Simulation summary

atomic O on CH-precovered Ir(111) (5.8 CH/nm²), slab cell with a surface area of 1.03 nm² by RPBE//rev-vdW-DF2 (remark: the same calculation in rev-vdW-DF2 missed its lab check on clean surfaces) → reaction energy of formation from gaseous H2O and gaseous H2 1.41 eV, change in adsorption energy relative to the clean surface (positive = weaker binding) 0.56 eV
interstitial H near the interface of a-SiO2 on a-InGaZnO4 (interface model 2), on the a-InGaZnO4 side, 5.0 Å from interface 1, bonds: 1 O at charge +1, 2 In at charge -1, Fermi level at the valence band maximum of a-InGaZnO4, chemical potential from H2 molecules by r²SCAN (remark: one site in one model; not checked against measurements) → E^f (q = +1) -2.00 eV, E^f (q = -1) 2.98 eV